Task: estimate the PBE result for ordered Ge0.9Sn0.05Si0.05 (Cm, No. 8) (remark: doubtful: it includes the strain energy of another functional's geometry).
Answer: energy relative to the composition-weighted average of Ge9Si and Ge9Sn in their R3m forms 0.583 meV/atom